Relaxed structures from a DFT study of Ga on Si's site at the perfect screw dislocation in SiC (F-43m)

They can include metastable forms and reference structures, such as a clean host or a free molecule. Learned potentials proposed many of the starting structures, and made any amorphous part.

The defect in the dipole's cell (C288GaSi287, charge +1), relaxed in r2SCAN:
576
Lattice="16.3671 -15.1168 1.5399 15.8743 15.1168 -1.5401 0 0 12.3218" pbc="T T T"
Si 23.155 7.88 -0.744
C 10.643 7.187 -0.571
C 21.363 7.278 -0.591
Si 10.644 5.302 -0.521
Si 12.426 7.826 -0.464
Si 19.552 10.427 -0.456
C 14.238 4.707 -0.385
C 19.586 4.761 -0.444
Si 16.012 5.358 -0.38
C 16.003 7.244 -0.41
Si 17.781 7.893 -0.439
C 12.423 9.712 -0.432
C 17.771 9.78 -0.394
Si 14.196 10.363 -0.36
Si 14.264 2.822 -0.277
C 14.174 12.25 -0.243
Si 15.937 12.91 -0.213
C 10.925 -0.39 0.048
Ga 26.097 0.348 0.044
Si 31.334 0.306 0.033
C 15.876 14.796 -0.015
Si 4.42 0.369 0.074
C 19.783 -2.806 0.302
Si 10.88 -2.278 0.297
C 4.372 2.249 0.302
Si 21.562 -2.166 0.374
Si 27.692 2.82 0.361
C 9.13 -2.986 0.526
C 25.887 2.273 0.491
Si 6.147 2.867 0.506
Si 9.097 -4.812 0.605
C 6.144 4.754 0.583
C 23.406 -5.343 0.66
Si 24.067 5.365 0.704
C 24.066 7.245 0.745
C 7.286 -5.356 0.846
Si 7.939 5.337 0.814
C 7.945 7.228 0.767
Si 25.193 -4.741 0.898
C 22.266 4.786 0.914
Si 9.739 7.827 0.921
C 25.174 -2.784 0.963
Si 22.259 2.931 0.978
Si 20.465 7.91 0.987
C 20.462 9.8 1.038
Si 5.422 -2.134 1.149
C 8.271 -0.459 1.124
C 9.806 2.144 1.073
C 11.554 4.682 1.063
Si 13.333 5.324 1.13
Si 18.686 5.386 1.105
C 13.325 7.211 1.093
C 18.682 7.271 1.083
Si 15.102 7.859 1.131
Si 11.526 10.338 1.095
C 3.65 -2.798 1.207
Si 26.977 -2.234 1.234
C 20.501 2.254 1.2
Si 11.577 2.794 1.175
C 16.912 4.737 1.168
C 15.092 9.746 1.172
Si 16.867 10.398 1.173
C 15.168 2.194 1.3
Si 16.931 2.852 1.274
C 16.837 12.284 1.292
Si 20.506 0.373 1.447
C 18.773 -0.29 1.525
Si 9.949 0.267 1.462
Si 15.229 0.309 1.505
C 26.94 -0.392 1.614
C 5.316 -0.255 1.582
C 13.478 -0.349 1.554
Si 1.75 0.34 1.558
Si 28.688 0.284 1.604
Si 13.523 -2.234 1.746
C 15.404 -12.923 1.761
Si 17.174 -12.267 1.78
C 17.093 -2.83 1.763
Si 18.857 -2.174 1.778
C 28.609 2.173 1.834
Si 3.474 2.875 1.845
C 17.154 -10.38 1.883
Si 13.583 -9.78 1.926
Si 18.931 -9.735 1.943
Si 15.351 -7.252 1.922
C 15.342 -5.366 1.883
Si 17.116 -4.718 1.88
C 11.759 -2.885 1.853
C 11.802 -10.412 1.996
C 13.573 -7.895 1.96
C 18.928 -7.846 1.967
C 20.711 -5.317 2.012
Si 11.768 -4.767 1.96
C 22.513 -2.793 2.044
Si 8.182 -2.246 2.013
Si 9.988 -7.275 2.128
Si 20.71 -7.211 2.062
C 9.989 -5.399 2.126
Si 22.502 -4.701 2.141
Si 6.997 0.445 2.109
C 7.053 2.309 2.099
Si 24.997 2.85 2.121
C 24.976 4.727 2.186
Si 23.158 7.889 2.338
Si 6.378 -4.69 2.449
C 8.859 4.696 2.426
C 26.108 -5.404 2.457
C 6.386 -2.79 2.544
C 23.186 2.3 2.463
Si 8.86 2.803 2.493
Si 21.364 5.399 2.495
C 10.639 7.204 2.507
C 21.366 7.28 2.493
Si 24.308 -2.243 2.564
Si 23.122 0.456 2.556
C 19.586 4.763 2.637
Si 10.646 5.312 2.558
Si 12.424 7.831 2.616
Si 17.779 7.89 2.641
C 12.417 9.716 2.649
Si 19.55 10.422 2.624
Si 19.595 2.882 2.739
C 14.234 4.701 2.695
Si 16.009 5.354 2.7
C 16.001 7.24 2.67
C 17.77 9.776 2.686
Si 14.193 10.366 2.722
C 27.885 -2.901 2.751
Si 2.728 -2.174 2.814
C 12.483 2.159 2.778
C 17.834 2.227 2.832
Si 14.256 2.814 2.804
C 14.168 12.253 2.842
Si 29.648 -2.237 2.858
Si 15.933 12.911 2.872
C 21.453 -0.255 3.009
Si 12.536 0.279 3.042
Si 17.877 0.343 3.031
C 10.734 -0.374 3.133
C 2.627 -0.292 3.066
C 16.134 -0.32 3.071
C 29.62 -0.35 3.077
Si 31.36 0.31 3.105
Si 4.364 0.36 3.147
C 15.872 14.797 3.079
Si 26.098 0.276 3.181
C 18.074 -12.891 3.297
Si 14.508 -12.293 3.338
C 14.426 -2.863 3.301
Si 16.187 -2.205 3.268
C 14.482 -10.405 3.441
Si 16.259 -9.758 3.433
C 18.021 -5.336 3.447
Si 14.444 -4.747 3.415
C 19.777 -2.798 3.384
Si 10.837 -2.249 3.377
Si 21.547 -2.146 3.445
C 4.37 2.251 3.383
Si 27.703 2.807 3.436
C 19.828 -10.358 3.49
C 16.25 -7.871 3.463
Si 12.675 -7.276 3.518
Si 18.028 -7.226 3.491
C 12.671 -5.394 3.486
Si 19.799 -4.694 3.507
C 24.408 -0.455 3.474
C 25.926 2.158 3.541
Si 10.897 -9.788 3.583
Si 21.608 -9.729 3.628
C 10.893 -7.911 3.624
C 21.609 -7.846 3.635
C 9.047 -2.815 3.603
Si 6.136 2.922 3.596
C 23.408 -5.365 3.741
Si 9.067 -4.736 3.683
C 6.139 4.782 3.67
Si 23.401 -7.252 3.793
Si 24.062 5.36 3.784
C 7.945 7.229 3.85
C 24.062 7.242 3.825
C 7.281 -5.338 3.927
Si 7.942 5.341 3.896
Si 25.219 -4.821 3.977
C 25.252 -2.988 4.047
C 22.269 4.756 3.997
Si 9.74 7.821 4.019
Si 22.261 2.875 4.076
C 11.548 4.672 4.143
Si 20.46 7.909 4.068
C 20.454 9.792 4.12
Si 5.423 -2.156 4.228
C 9.786 2.116 4.176
C 16.91 4.736 4.248
Si 13.33 5.319 4.21
Si 18.683 5.385 4.186
C 13.323 7.206 4.172
C 18.679 7.269 4.164
Si 15.102 7.857 4.211
Si 11.521 10.332 4.184
C 3.649 -2.809 4.287
Si 27.006 -2.28 4.301
C 20.494 2.249 4.281
Si 11.567 2.779 4.262
C 15.092 9.745 4.251
Si 16.868 10.398 4.253
C 15.166 2.193 4.377
Si 16.929 2.851 4.352
C 16.839 12.285 4.372
Si 20.533 0.372 4.515
C 13.475 -0.353 4.601
C 27.047 -0.392 4.595
C 5.256 -0.29 4.64
C 18.78 -0.286 4.6
Si 15.223 0.307 4.566
Si 6.978 0.417 4.626
Si 9.902 0.241 4.72
Si 1.752 0.34 4.654
Si 28.744 0.281 4.659
C 15.415 -12.92 4.84
C 17.09 -2.83 4.847
Si 13.517 -2.238 4.814
Si 17.18 -12.266 4.859
C 11.753 -2.892 4.91
Si 18.853 -2.172 4.858
C 28.622 2.166 4.909
Si 3.474 2.874 4.929
C 17.157 -10.379 4.964
Si 13.582 -9.783 5.007
Si 18.932 -9.736 5.023
C 13.572 -7.897 5.043
C 18.926 -7.85 5.047
Si 15.35 -7.253 5.004
C 15.341 -5.366 4.966
Si 11.765 -4.773 5.029
Si 17.115 -4.719 4.961
C 11.801 -10.424 5.078
Si 20.707 -7.22 5.141
C 20.702 -5.331 5.09
C 22.489 -2.827 5.099
Si 9.984 -7.279 5.191
C 9.984 -5.402 5.175
Si 22.488 -4.72 5.211
C 24.383 -0.475 5.151
C 7.041 2.239 5.157
Si 24.966 2.81 5.187
Si 8.175 -2.298 5.271
C 24.97 4.702 5.253
Si 23.154 7.879 5.419
Si 6.368 -4.704 5.538
Si 24.295 -2.31 5.463
C 8.85 4.686 5.505
C 26.108 -5.415 5.566
C 6.367 -2.818 5.647
C 8.264 -0.469 5.61
C 23.161 2.247 5.577
Si 8.839 2.794 5.572
Si 10.644 5.299 5.639
Si 21.359 5.4 5.568
C 10.643 7.182 5.587
C 21.362 7.277 5.568
C 19.583 4.76 5.716
Si 12.425 7.823 5.696
Si 17.78 7.892 5.722
C 12.421 9.708 5.726
Si 19.552 10.426 5.705
C 27.874 -2.901 5.847
Si 19.59 2.879 5.819
C 14.238 4.706 5.776
Si 16.011 5.356 5.781
C 16.002 7.242 5.751
C 17.771 9.779 5.767
Si 14.194 10.361 5.801
Si 2.732 -2.17 5.895
Si 29.638 -2.242 5.948
C 12.501 2.163 5.86
C 17.828 2.225 5.912
Si 14.264 2.82 5.884
C 14.169 12.248 5.921
Si 15.933 12.908 5.952
C 16.113 -0.32 6.148
C 21.369 -0.295 6.098
Si 26.018 0.245 6.055
Si 12.62 0.279 6.121
Si 17.864 0.34 6.102
Si 23.082 0.427 6.094
C 10.926 -0.391 6.21
C 29.587 -0.356 6.177
C 2.657 -0.287 6.155
Si 31.34 0.306 6.2
Si 4.42 0.368 6.238
C 15.867 14.793 6.156
Si 16.176 -2.206 6.346
C 18.074 -12.89 6.381
Si 14.513 -12.293 6.417
C 14.412 -2.86 6.381
C 14.484 -10.408 6.521
Si 16.259 -9.76 6.513
C 16.248 -7.874 6.544
C 18.017 -5.342 6.527
Si 14.436 -4.747 6.495
C 19.77 -2.813 6.464
Si 10.879 -2.278 6.458
Si 21.537 -2.164 6.51
C 4.371 2.248 6.465
Si 27.686 2.786 6.499
C 19.828 -10.357 6.573
Si 12.668 -7.277 6.598
Si 18.026 -7.23 6.57
C 12.66 -5.391 6.567
Si 19.794 -4.703 6.585
C 25.899 2.122 6.591
Si 10.889 -9.796 6.659
Si 21.607 -9.724 6.719
C 10.882 -7.907 6.703
C 21.608 -7.841 6.72
C 9.13 -2.987 6.688
Si 6.146 2.865 6.667
C 6.142 4.751 6.744
C 23.401 -5.354 6.82
Si 9.096 -4.813 6.767
Si 23.402 -7.249 6.874
Si 24.064 5.355 6.86
C 7.943 7.22 6.927
C 24.066 7.239 6.905
C 7.285 -5.356 7.008
Si 7.938 5.331 6.974
Si 25.191 -4.768 7.054
C 25.174 -2.846 7.115
Si 22.252 2.935 7.139
C 22.26 4.79 7.075
Si 9.739 7.813 7.082
Si 20.464 7.91 7.148
C 9.806 2.144 7.235
C 11.554 4.682 7.225
C 18.682 7.27 7.244
C 20.462 9.799 7.198
Si 5.422 -2.134 7.311
C 8.271 -0.459 7.285
Si 11.577 2.793 7.336
C 16.912 4.736 7.33
Si 13.333 5.324 7.292
Si 18.685 5.385 7.267
C 13.324 7.21 7.255
Si 15.102 7.858 7.292
C 15.091 9.745 7.333
Si 11.519 10.328 7.25
Si 16.866 10.396 7.335
C 3.65 -2.799 7.369
Si 26.957 -2.263 7.374
C 20.492 2.251 7.36
Si 16.931 2.85 7.436
C 15.168 2.193 7.463
C 16.835 12.282 7.453
C 26.824 -0.382 7.641
Si 9.949 0.266 7.623
Si 20.469 0.361 7.59
C 13.478 -0.35 7.716
C 5.316 -0.256 7.744
C 18.744 -0.295 7.684
Si 1.745 0.338 7.725
Si 15.228 0.308 7.668
Si 28.64 0.277 7.729
C 15.408 -12.923 7.923
Si 17.175 -12.268 7.942
C 17.083 -2.835 7.924
Si 13.521 -2.236 7.908
Si 18.843 -2.179 7.934
C 17.154 -10.381 8.045
C 15.337 -5.371 8.044
Si 17.11 -4.723 8.04
C 11.758 -2.886 8.014
C 28.591 2.159 7.988
Si 3.472 2.872 8.008
Si 13.576 -9.792 8.084
Si 18.93 -9.737 8.104
C 13.567 -7.905 8.12
C 18.925 -7.849 8.128
Si 15.346 -7.258 8.082
Si 11.767 -4.77 8.121
C 11.791 -10.439 8.152
Si 20.707 -7.216 8.223
C 20.704 -5.324 8.172
C 22.502 -2.807 8.195
Si 8.182 -2.246 8.174
Si 9.986 -7.28 8.288
C 9.988 -5.403 8.287
Si 22.493 -4.715 8.297
Si 6.997 0.444 8.271
C 7.053 2.308 8.26
Si 24.98 2.813 8.262
C 24.979 4.7 8.33
Si 23.157 7.889 8.496
C 26.107 -5.426 8.615
Si 6.378 -4.69 8.61
Si 23.076 0.468 8.555
C 23.172 2.317 8.633
C 8.859 4.695 8.588
C 6.386 -2.79 8.705
Si 24.304 -2.312 8.672
Si 8.86 2.802 8.655
Si 10.646 5.311 8.721
Si 21.363 5.402 8.657
C 10.638 7.202 8.671
C 21.365 7.282 8.654
C 19.586 4.762 8.799
C 16.001 7.24 8.831
Si 12.423 7.832 8.777
Si 17.78 7.889 8.802
C 12.412 9.72 8.809
C 17.77 9.775 8.847
Si 19.55 10.421 8.785
C 27.869 -2.905 8.899
C 12.484 2.159 8.94
Si 19.597 2.881 8.901
C 14.234 4.701 8.857
Si 16.01 5.354 8.862
Si 14.19 10.366 8.882
Si 2.727 -2.176 8.976
Si 29.631 -2.245 9.017
C 17.835 2.227 8.996
Si 14.257 2.814 8.967
C 14.161 12.254 8.999
Si 15.929 12.91 9.031
C 21.431 -0.257 9.149
C 29.557 -0.358 9.229
C 2.626 -0.294 9.229
C 16.134 -0.321 9.238
Si 12.537 0.279 9.205
Si 17.877 0.342 9.197
C 15.858 14.796 9.233
C 10.735 -0.374 9.295
Si 26.042 0.258 9.298
Si 31.327 0.305 9.266
Si 4.363 0.359 9.309
Si 16.185 -2.207 9.43
C 18.07 -12.893 9.461
Si 14.497 -12.302 9.495
C 14.424 -2.865 9.464
C 19.767 -2.803 9.539
Si 10.837 -2.249 9.538
C 24.321 -0.512 9.512
C 4.369 2.249 9.545
C 14.474 -10.414 9.601
Si 16.253 -9.764 9.594
C 16.245 -7.875 9.624
C 12.669 -5.399 9.647
C 18.016 -5.34 9.607
Si 14.441 -4.75 9.576
Si 21.527 -2.143 9.58
Si 27.687 2.791 9.591
C 19.825 -10.361 9.652
Si 10.894 -9.803 9.737
Si 12.672 -7.282 9.678
Si 18.024 -7.23 9.651
Si 19.793 -4.699 9.664
C 25.903 2.133 9.695
Si 21.606 -9.734 9.789
C 10.891 -7.922 9.783
C 21.606 -7.852 9.796
Si 9.067 -4.737 9.843
C 9.048 -2.815 9.763
Si 6.135 2.921 9.758
C 6.138 4.782 9.832
C 23.402 -5.38 9.899
Si 24.06 5.36 9.935
Si 23.398 -7.264 9.952
C 7.945 7.229 10.012
C 24.063 7.243 9.978
C 7.281 -5.338 10.087
Si 25.215 -4.85 10.131
Si 7.942 5.34 10.058
C 25.24 -3.024 10.182
Si 22.27 2.886 10.224
C 22.268 4.764 10.16
Si 9.739 7.823 10.184
Si 20.461 7.909 10.229
C 9.786 2.117 10.337
C 11.548 4.673 10.305
Si 18.685 5.385 10.348
C 13.323 7.209 10.333
C 18.68 7.269 10.325
C 20.455 9.793 10.281
Si 11.521 10.335 10.349
C 3.65 -2.809 10.447
Si 5.423 -2.156 10.389
C 20.504 2.253 10.444
Si 11.567 2.779 10.424
C 16.911 4.736 10.41
Si 13.33 5.32 10.372
Si 15.102 7.858 10.371
C 15.092 9.746 10.41
Si 16.868 10.398 10.413
Si 26.987 -2.314 10.456
C 15.168 2.194 10.54
Si 16.931 2.851 10.515
C 16.84 12.286 10.529
C 26.964 -0.454 10.699
Si 15.225 0.307 10.731
Si 20.556 0.377 10.664
C 13.477 -0.353 10.765
C 5.258 -0.29 10.8
C 18.799 -0.285 10.772
Si 1.744 0.338 10.811
Si 28.686 0.264 10.833
Si 6.978 0.418 10.787
Si 9.902 0.242 10.881
C 15.397 -12.926 11.002
Si 17.17 -12.271 11.021
C 17.094 -2.829 11.008
Si 13.518 -2.238 10.976
Si 18.859 -2.171 11.02
C 24.079 -0.615 10.96
C 17.151 -10.384 11.125
C 15.341 -5.368 11.127
Si 17.115 -4.719 11.123
C 11.755 -2.892 11.071
C 28.59 2.155 11.078
Si 3.472 2.874 11.09
C 11.792 -10.436 11.238
Si 13.576 -9.791 11.168
Si 18.928 -9.74 11.184
C 13.569 -7.903 11.204
C 18.923 -7.852 11.208
Si 15.348 -7.256 11.165
C 20.697 -5.334 11.248
Si 11.766 -4.773 11.189
Si 9.985 -7.279 11.349
Si 20.705 -7.225 11.301
C 9.985 -5.402 11.335
C 22.468 -2.844 11.257
C 7.042 2.24 11.318
Si 22.486 -4.738 11.368
Si 8.175 -2.297 11.431
Si 24.971 2.844 11.362
C 24.969 4.726 11.407
Si 24.292 -2.367 11.598
C 26.105 -5.41 11.731
Si 6.368 -4.704 11.698
C 23.177 2.267 11.728
Si 8.84 2.795 11.733
C 8.851 4.689 11.667
Si 21.363 5.402 11.729
C 6.368 -2.818 11.807
C 8.265 -0.468 11.771
C 27.869 -2.897 12.012
C 12.502 2.164 12.02
Si 19.596 2.88 11.979
Si 2.733 -2.17 12.054
Si 29.635 -2.243 12.108
C 17.834 2.226 12.075
Si 23.165 0.458 12.175
C 29.576 -0.356 12.333
C 2.657 -0.286 12.31
C 16.123 -0.318 12.312
C 21.427 -0.295 12.283
Si 12.62 0.28 12.282
Si 17.878 0.343 12.268
C 18.069 -12.892 12.541
C 14.417 -2.858 12.543
Si 16.182 -2.204 12.509
Si 14.496 -12.302 12.581
C 14.477 -10.413 12.682
C 19.827 -10.357 12.733
Si 16.255 -9.763 12.674
C 16.248 -7.875 12.704
Si 18.026 -7.229 12.732
C 12.663 -5.388 12.727
C 18.021 -5.339 12.688
Si 14.439 -4.745 12.656
Si 19.8 -4.7 12.748
Si 10.891 -9.787 12.82
Si 12.67 -7.273 12.759
Si 21.608 -9.722 12.88
C 10.885 -7.901 12.863
C 21.61 -7.837 12.88
Si 23.406 -7.243 13.036
